orthorhombic BeHg3S2Se2 (No. 42), under biaxial strain of +1% in the (001) plane / TM / ΔE vs. the undeformed cell 0.710 meV/atom / average in-plane normal stress (+ tensile, − compressive) 0.482 GPa
rhombohedral In7As2Sb5 (No. 160) / GGA-PBEsol / cell parameter a 4.528 Å / c-axis lattice parameter 77.52 Å / ρ 5.654 g/cm^3 / mean nearest-neighbour distance 2.740 Å / shortest bond length from Sb to its first coordination sphere 2.796 Å / longest Sb–neighbour distance in the first coordination sphere 2.835 Å
orthorhombic BeZn4SeTe4 (No. 44), under biaxial strain of -1.5% in the (001) plane / r²SCAN / longest Te–neighbour distance in the first coordination sphere 2.630 Å / out-of-plane strain ε_⊥ for the (001) orientation 1.555 %
tetragonal In2Al2P3As (No. 115) / GGA-PBEsol / heat of formation -0.4 eV/atom
cubic TiRhAs (No. 216) / LDA / lowest q = 0 optical phonon frequency ν_opt (minus sign if imaginary) 224.4 1/cm
Sc2NiZnSi2 (Pmm2) / GGA-PBEsol (remark: doubtful: it relaxed to a cell whose proportions differ from the given one's by over 8%) / atomic volume 15 Å^3/atom
tetragonal Ba2Sc2P2O (No. 139) / r²SCAN / atomic volume 28 Å^3/atom
orthorhombic Sc2Se3 (scandium(III) selenide) (No. 71) / MS2 / calculated E_g 1.0 eV [experimental value: Sc2Se3 (Fddd): band gap = 2.13 eV]